DFT results

| formula | case | theory | remark | parent bulk phase energy with the monoclinic (P21/c) bulk set to zero [meV per cation] |
|---|---|---|---|---|
| substrate-free Hf0.5Zr0.5O2 film 6 cation layers thick, cut parallel to the (110) plane of the tetragonal P42/nmc crystal | indexed on a 3.6 × 3.6 × 5.2 Å cell, Hf and Zr in alternate planes, with 1 HF taken up on each face per 26 Å² cell | one-shot HSE06 on r2SCAN+rVV10 orbitals and geometries | not checked against measurements | 125.9 |
| isolated HfO2(111) slab of 8 cation planes built from the cubic P-43m phase | bare, held to its symmetry | one-shot HSE06 on r2SCAN+rVV10 orbitals and geometries | not checked against measurements | 184.8 |
| substrate-free ZrO2 film 8 cation layers thick, cut parallel to the (112) plane of the tetragonal P42/nmc crystal | indexed on a 3.6 × 3.6 × 5.2 Å cell, in-plane lattice relaxed, with areas as cut, bare | HSE06 on r2SCAN+rVV10 geometries | not checked against measurements | 95.3 |